Calculated properties

α-cristobalite SiO2(101) surface with 4.9 single silanol groups per nm², band of the torsion of OH bonded to Hf (the higher in wavenumber of 2 such; one mode per cell) at the reacting site before the step O-HfCl(OH)2* + H2O → O-Hf(OH)3* + HCl (earlier: HfCl4 binds at O-H and loses Cl as HCl, then H2O replaces the grafted group's Cl with OH, releasing HCl (twice)), A_cell = 1.6 nm²; PBEsol (remark: not checked against measurements; less sure, as it couples to atoms that were held; rough, from few k-points); infrared intensity (per cell, summed over both in-plane directions) 36 km/mol
hydroxyl-terminated monoclinic HfO2(-111) with 2.3 terminal and 2.3 bridged OH per nm², band of the torsion of OH bonded to Hf (mixed with the motion of the slab's own bonds; one mode per cell) at the reacting site before the step O-H* + SiCl4 → O-SiCl3* + HCl, A_cell = 1.3 nm²; PBEsol (remark: not checked against measurements; less sure, as it couples to atoms that were held; rough, from few k-points); infrared intensity (per cell, summed over both in-plane directions) 200 km/mol
OH-terminated amorphous InGaZnO4 (6.9 OH nm⁻²), band of the O-H stretch of hydrogen-bonded OH bonded to Ga and In (one mode per cell) at the reacting site before the step O-H* + O-SiH2(NHtBu)* → (O)2SiH2* + tBuNH2 (earlier: SiH2(NHtBu)2 binds at O-H and loses NHtBu as tBuNH2), A_cell = 1.2 nm²; PBEsol (remark: not checked against measurements; one small patch, and a learned potential made the glass); infrared intensity (per cell, field normal to the surface) 380 km/mol
otherwise H-saturated Ge(001)-2×1 with one Si surface layer, band of the antisymmetric stretch of H bonded to two Si (one mode per cell) at the reacting site after the step Cl* + H* → HCl(g) (with both atoms from the first of two neighbouring top atoms that aren't dimerised (SiH-Cl and SiH-H); each site atom also has an outer H), A_cell = 2.6 nm²; rev-vdW-DF2 (remark: not checked against measurements; the product may have lower forms); infrared intensity (per cell, field normal to the surface) 1.0 km/mol
β-Si3N4(0001) with 6.0 NH2 and 6.0 NH per nm², band of the rock of CH3 bonded to N (the lower in wavenumber of 2 such; one mode per cell) at the reacting site after the step N-Hf(NH2)(NEtMe)2* + NH3 → N-Hf(NH2)2(NEtMe)* + HNEtMe (earlier: Hf(NEtMe)4 binds at N-H and loses NEtMe as HNEtMe, then NH3 replaces the grafted group's NEtMe with NH2, releasing HNEtMe), 1.5 nm² cell; PBEsol (remark: not checked against measurements; the product may have lower forms; rough, from few k-points); infrared intensity (per cell, summed over both in-plane directions) 1.1 km/mol
bare Al(111), band of the torsion of CH3 bonded to N (one mode per cell) at the reacting site after the step SiMe3* → SiMe2* + Me* (earlier: SiMe3(NMe2) dissociates at its bond to NMe2), 1.1 nm² cell; rev-vdW-DF2 (remark: not checked against measurements; the product may have lower forms); infrared intensity (per cell, field normal to the surface) 0.2 km/mol
clean Si0.75Ge0.25(001)(2×1), band of the antisymmetric P-H stretch of PH2 bonded to Si (one mode per cell) at the reacting site after the step PH3(g) → PH2* + H* (at the two atoms of one dimer (bare Si and bare Si)), A_cell = 2.4 nm²; rev-vdW-DF2 (remark: not checked against measurements; the product may have lower forms); infrared intensity (per cell, field normal to the surface) 3.3 km/mol
clean Ru(0001), band of the bend of CH bonded to two C and Ru (mixed with the C-C stretch of CH bonded to two C and Ru; the 2nd highest in wavenumber of 7 such; one mode per cell) at the reacting site after the step aniline → NHPh* + H* (aniline dissociates at a bond to H), A_cell = 1.0 nm²; PBEsol (remark: not checked against measurements; the product may have lower forms); infrared intensity (per cell, field normal to the surface) 0.3 km/mol
GaAs(110) fully covered with Ga–OH and As–H groups (one adsorbate per top-layer Ga or As), band of the O-H stretch of weakly hydrogen-bonded OH bonded to Ga (one mode per cell) at the reacting site after the step O-H* + SiMe3(NMe2) → O-SiMe3* + HNMe2, A_cell = 1.4 nm²; rev-vdW-DF2 (remark: not checked against measurements; the product may have lower forms); infrared intensity (per cell, field normal to the surface) 35 km/mol
hydroxylated (0001) surface of α-Al2O3 at a bridging OH coverage of 15.3 nm⁻², band of the antisymmetric deformation of CH3 bonded to Si (mixed with the antisymmetric deformation of CH3 bonded to N; 4 modes per cell) at the reacting site before the step O-H* + O-SiMe2(NMe2)* → (O)2SiMe2* + HNMe2 (earlier: SiMe2(NMe2)2 binds at O-H and loses NMe2 as HNMe2), A_cell = 1.4 nm²; PBEsol (remark: not checked against measurements); infrared intensity (per cell, field normal to the surface) 0.1 km/mol
TiN(111), with a full layer of F in the places of the next N, band of the symmetric Ti-F stretch of F bonded to three Ti (mixed with the motion of the slab's own bonds; the lower in wavenumber of 2 such; 11 modes per cell), A_cell = 0.9 nm²; rev-vdW-DF2 (remark: not checked against measurements; an idealized termination; less sure, as it couples to atoms that were held); infrared intensity (per cell, field normal to the surface) 0.0 km/mol
bare Ir(111), band of the skeletal bend at N bonded to two C, Ir and Ti (mixed with the skeletal bend at Ti bonded to three Ir and three N; the lower in wavenumber of 2 such; 2 modes per cell) at the reacting site after the step Ti(NMe2)4 → Ti(NMe2)3* + NMe2*, 1.0 nm² cell; PBEsol (remark: not checked against measurements; the product may have lower forms); infrared intensity (per cell, field normal to the surface) 0.9 km/mol